Calculated properties

| formula | symmetry | system | theory | remark | result |
|---|---|---|---|---|---|
| NZr | Fm-3m | γ-line for a rigid shift of 1/2[1-10] on the (110) plane, under 3% compressive strain along the plane's normal, counting the work against that constant stress | PBEsol on r2SCAN geometries | not checked against measurements | unstable stacking fault energy (relaxed only along the normal) 2156 mJ/m² |
| amorphous In-Ga oxide (In:Ga = 3:1) | - | In atom (bonded to 5 O at 2.06 to 2.27 Å), defect-free, quenched sample 2 | r2SCAN meta-GGA | such values missed their lab check, which had only other elements; a learned potential made the glass | quadrupole coupling C_Q of ¹¹⁵In -273 MHz; field-gradient asymmetry η 0.49 |
| Mn at the Σ9 (114)[1-10] symmetric tilt grain boundary in fcc Rh | - | one solute atom per 1.23 nm² | r2SCAN meta-GGA | not checked against measurements; the host has moments that may be an artifact; the fracture surfaces are metastable | free-surface segregation energy from a substitutional site in bulk Rh (negative if bound) (solute at its most stable site on either fracture surface) -0.46 eV |
| reaction step Ta(NH)Br(ad) → Ta(HBr)N(ad) over ε-TaN(10-11) with nitrogen termination | - | - | rev-vdW-DF2 | this method missed its lab check | activation barrier from the adsorbed reactant 2.72 eV |
| bixbyite In2O3 | - | zinc at the indium position (Zn(In)), on the 24d site with 6 O neighbours at a mean 2.19 Å | DD-RSH-CAM | - | distance from the Zn atom to its nearest neighbour, O (charge +2) 1.98 Å; displacement of the Zn atom from the lattice site (charge +2) 0.47 Å; distance from the Zn atom to its nearest neighbour, O (charge +1) 2.06 Å; displacement of the Zn atom from the lattice site (charge +1) 0.26 Å; distance from the Zn atom to its nearest neighbour, O (charge -1) 2.10 Å; displacement of the Zn atom from the lattice site (charge -1) 0.03 Å |
| diamond cubic Si | Fd-3m | interstitial C, charge +1, spin 1/2, about C2v symmetry | PBEsol on HSE06 geometries | another electronic state than HSE06's | net spin on all the C atoms 0.19 electrons; net spin on all the Si atoms 0.81 electrons |
| CdTe | F-43m | in tension along [111], other stresses relaxed | r2SCAN meta-GGA | - | true tensile stress (at 15% tensile strain) 6.54 GPa; true tensile stress (at 15.7% tensile strain) 6.56 GPa; true tensile stress (at 16.2% tensile strain) 6.55 GPa; true tensile stress (at 16.9% tensile strain) 6.44 GPa; true tensile stress (at 17.5% tensile strain) 6.28 GPa |
| amorphous In-Ga-Zn oxide (In:Ga:Zn = 10:1:1) | - | In atom (bonded to 6 O; to 5 O without the defect; 3.14 Å from the defect) at interstitial H (charge -1; as a hydroxyl; nearest metals In at 2.4 Å, In at 2.5 Å, In at 2.5 Å, In at 2.6 Å and In at 3.1 Å) | r2SCAN meta-GGA | not checked against measurements; a learned potential made the glass; it may ionize in a larger cell; metals trap two of the electrons, and in HSE06 such forms are almost never as stable as charge +1; includes a lasting rearrangement of the glass; without the cell's charged background, about 0.2 eV higher per unit of positive charge; with the core hole its sign may differ | initial-state In 1s binding-energy shift (relative to its element's mean in the defect-free film) 0.07 eV; initial-state In 1s binding-energy shift (relative to the same atom without the defect) 0.00 eV |
| SiF2CH3* → CH3* + SiF2* on W(110) | - | - | rev-vdW-DF2 | this method missed its lab check | activation barrier from the adsorbed reactant 0.61 eV |
| a-SiO2 with an OH site density of 4.1 sites/nm² | - | reaction O-H* + MoCl5 → O-MoCl4* + HCl at a full inhibitor layer of 1,3-diisopropylimidazol-2-ylidene (bound by IiPr + H* → C9H17N2*; 0.7 per nm²), 1.45 nm² cell, gas at 10 Pa | transition-state theory on optB88-vdW//r2SCAN+rVV10 | not checked against measurements; an unconfirmed saddle; one patch of a glass that a learned potential made; the slab has a lower form; with estimated vibrations | Arrhenius activation energy of the reaction from the adsorbed state (400 °C) 1.84 eV; log10 of the rate constant of the reaction from the adsorbed state in s⁻¹ (400 °C) -0.6; log10 of the reverse rate constant in s⁻¹ (400 °C) 2.7; log10 of the reaction probability per collision (400 °C) -2.8 |
| bare Ta(110) | - | ordered monolayer of the carboxylic acid C9H18O2 (R-COOH → RCOO* + ½ H2, R = octyl), 5.21 molecules per nm², 2 per cell | r2SCAN+rVV10 on rev-vdW-DF2 geometries | not checked against measurements; a carboxylate has bent over, and binds through its carbon too | reaction energy per molecule (from the uncoated surface and the gas, negative if favourable) -3.84 eV |
| monoclinic HfO2 | P21/c | Mg on Hf's site next to N on O's site, charge +2, spin 1/2, on the O site with 3 Hf at a mean 2.08 Å, about C1 symmetry, nucleus: N with 2 O at 1.31 to 1.36 Å, 1 Mg at 2.03 Å and 1 Hf at 2.61 Å, part of the defect and with the most spin | r2SCAN on HSE06 geometries | - | quadrupole coupling eQVzz/h of ¹⁴N 4.88 MHz; net spin on the atom (in its Voronoi cell) 0.546 electrons |
| amorphous InGaZnO_x (In/Ga/Zn molar ratio 4/2/3) | - | In atom (bonded to 6 O at 2.09 to 2.31 Å), defect-free, quenched sample 2 | HSE06 on r2SCAN geometries | such values missed their lab check, which had only other elements; a learned potential made the glass | quadrupole coupling C_Q of ¹¹⁵In -157 MHz |
| zinc substituting for aluminum near the interface of amorphous Al2O3 on amorphous InGaZn4O7 | - | 5.2 Å into the amorphous Al2O3 from interface 1, at a site bonded to 4 O, Fermi level at the VBM of amorphous InGaZn4O7, against hcp Zn and fcc Al | HSE06 hybrid DFT | one site in one model; a hybrid's energy for a metal is a doubtful reference; not checked against measurements | formation energy (charge +1) 4.60 eV; formation energy (charge 0) 5.66 eV; formation energy (charge -1) 6.55 eV |
| anatase O2Ti | - | aluminum–vacancy complex (Al(Ti)–V(O)), charge +1 | r2SCAN meta-GGA | HSE06 may give another structure | Bader charge of O (one atom 1.7 Å from the defect's centre) -1.31 e; Bader charge of O (mean over 2 atoms 2.0 Å from the defect's centre) -1.30 e; Bader charge of O (one atom 2.3 Å from the defect's centre) -1.29 e; Bader charge of Ti (one atom 2.6 Å from the defect's centre) 2.28 e; Bader charge of O (one atom 2.8 Å from the defect's centre) -1.30 e; Bader charge of O (one atom 3.0 Å from the defect's centre) -1.16 e |
| Al/Ta co-substituted Hf0.5Zr0.5O2 (monoclinic, P21/c) with cation fractions of 3.12% and 3.12%, respectively | - | stress-free, one quasi-random Hf15Zr15AlTaO64 cell | DFT-LDA | - | mean static permittivity (at fixed strain) 18.7; lowest principal static permittivity (at fixed strain) 15.3; middle principal static permittivity (at fixed strain) 19.5; highest principal static permittivity (at fixed strain) 21.3 |
| Al2O3 (amorphous, 7.2 surface OH per nm²) | - | C atom (in C2H5; bonded to 2 H and C, and to Al of the surface) of reacted ZnEt2 (split into C2H5Zn (on O) and C2H5 (on Al)), coverage 0.45 per nm² | r2SCAN on r2SCAN+rVV10 geometries | one small patch, and a learned potential made the glass; the surface is metastable, as it has a lower form; other products may be lower | Bader charge of C (ground state) -0.59 e; Bader charge of C (with the core hole, counting its charge) -1.28 e; adsorbate's gain of Bader electrons with the core hole (which overstates the charge transfer) 0.17 |
| an adlayer of C2H5 on Al-terminated γ-TiAl(110) | - | 1.37 nm² cell | r2SCAN+rVV10//rev-vdW-DF2 | not checked against measurements; the surface itself rearranges; may be far too high, as forms that rebuild the surface were set aside; the slab's lower magnetic state isn't used | mean formation energy per adsorbate (8.8 per nm², against CH4(g) and H2(g)) 1.69 eV |
| gas-phase reaction SiCl4(py) → SiCl4 + pyridine | - | py: pyridine | CCSD(T)//PBE0-D3(BJ) | not checked against measurements; a ligand is only loosely held | bond dissociation enthalpy at 298 K 12.0 kJ/mol |
| gas-phase NbF5 + TiCl4 ligand-exchange product complex before dissociation into NbClF4 and TiCl3F | - | singlet | r2SCAN-D4//ωB97X-D3(BJ) | not checked against measurements | enthalpy at 298 K relative to the separated reactants -44.1 kJ/mol |
| isolated Ru adatom at the A step of stepped Ru(0001), the step having a square microfacet and Ta in every third edge site | - | - | GGA-PBEsol | the same calculation in r2SCAN+rVV10 missed its lab check on barriers; the added element's arrangement is assumed | hopping barrier on the upper terrace 0.720 eV; hopping barrier along the step's foot 1.236 eV; barrier for descending the step by a hop, from its upper edge 1.179 eV; Ehrlich-Schwoebel barrier by a hop (descent saddle less terrace saddle) 0.356 eV; barrier for descending the step by exchange, from its upper edge 0.540 eV; Ehrlich-Schwoebel barrier by exchange (descent saddle less terrace saddle) -0.283 eV |
| one H atom on free-standing monolayer h-BN with a divacancy | - | at the transition state for passing through | HSE06-D3(BJ) on r2SCAN+rVV10 geometries | - | net spin moment 1 μB; calculated gap between the filled and empty levels at Γ (in a periodic sheet of 70 atoms) 2.38 eV |
| wurtzite AlN with Ca on 16.7% of the cation sites and Ta on 8.33% of the cation sites | - | stress-free, one quasi-random Al36Ca8Ta4N48 cell, single domain | r2SCAN+rVV10 | not checked against measurements | piezoelectric constant e33 1.65 C/m²; piezoelectric constant e31 -0.54 C/m²; piezoelectric constant e15 -0.40 C/m²; piezoelectric constant e31,f of a clamped film -1.29 C/m² |
| the reaction Ir(cyclo[CCHCHCHCH])(C2H4)2* → Ir(C2H4)2* + cyclo[CCHCHCHCH]* on Ir(211) | - | - | harmonic transition-state theory on optB88-vdW//rev-vdW-DF2 | the same calculation in rev-vdW-DF2 missed its lab check on barriers; the barrier may be too low, as DFT didn't follow the whole path | log10 of the forward rate constant in s⁻¹ (200 °C) 5.7; log10 of the forward rate constant in s⁻¹ (300 °C) 6.8; log10 of the forward rate constant in s⁻¹ (400 °C) 7.7; log10 of the backward rate constant in s⁻¹ (300 °C, per site at unit coverages) 7.5 |
| amorphous ternary oxide containing indium and zinc in a mole ratio of 1 to 1 | - | O atom (bonded to 2 In and 1 Zn; 2.50 Å from the defect) at an O vacancy holding one H (charge -1; as H on metal; the missing O was bonded to 4 In; nearest metals In at 1.9 Å, In at 2.1 Å, In at 2.3 Å, In at 2.6 Å and Zn at 3.1 Å) | HSE06 on r2SCAN geometries | such values missed their lab check; a learned potential made the glass; it may ionize in a larger cell; metals trap two of the electrons, and in HSE06 such forms are almost never as stable as charge +1 | quadrupole coupling C_Q of ¹⁷O 5.33 MHz |
| gas-phase dissociative ionization e⁻ + MoCpH → MoCp + H⁺ + 2 e⁻ | - | - | B2GP-PLYP-D3(BJ)//ωB97X-D3(BJ) | not checked against measurements; a ground state's spin is unsure | thermochemical threshold energy at 0 K 16.76 eV |
| Ge(110) surface covered with adsorbed chlorine | - | reaction SiH4(g) + Cl* → H* + SiH3Cl(g) (exchange with a surface group; the two bonds swap partners) at a surface Ge atom, 1.36 nm² cell | r2SCAN+rVV10 | includes the strain of a crowded layer | length of the new H-Ge bond in the product 1.52 Å |
| monoclinic (P21/c) ZrO2 with Si on 6.25% of the cation sites and uncompensated vacancies on 3.12% of the O sites | - | stress-free, one quasi-random Zr30Si2O62 cell | DFT-LDA | not checked against measurements | calculated band gap (counting any defect levels) 1.02 eV |
| elementary step CH3CH2CH2CH2* + * → CH3CH2CH2CH* + H* on RuAl(100) with Al termination | - | - | harmonic transition-state theory on rev-vdW-DF2 | this method missed its lab check on barriers | log10 of the forward rate constant in s⁻¹ (200 °C) -5.3; log10 of the forward rate constant in s⁻¹ (300 °C) -2.1; log10 of the forward rate constant in s⁻¹ (400 °C) 0.2; log10 of the backward rate constant in s⁻¹ (300 °C, per site at unit coverages) 4.2 |
| H-terminated Si(001)-(2×1) except at the reaction site | - | reaction SiH3CH3(g) → SiH3* + CH3* (dissociative adsorption) at neighbouring atoms of two dimers in one row (bare Ge and bare Ge), 2.36 nm² cell | r2SCAN+rVV10 | not checked against measurements | adsorption energy before reaction (negative if bound) -0.41 eV; reaction energy (from the separated reactants to the product) -1.89 eV |
| monoclinic O2Zr | - | oxygen vacancy (V(O)), charge -1, spin 1/2, on the O site with 4 Zr at a mean 2.21 Å, about C1 symmetry, nucleus: Zr with 7 O at 2.05 to 2.29 Å, 5.81 Å from the atom with the most spin | r2SCAN on HSE06 geometries | - | net spin on the atom (in its Voronoi cell) 0.016 electrons |
| gas-phase dissociative electron attachment e⁻ + SnMe(OH)3 → Sn(OH)3⁻ + CH3 | - | - | PBE0-D3(BJ)//ωB97X-D3(BJ) | not checked against measurements | thermochemical threshold energy at 0 K -0.04 eV |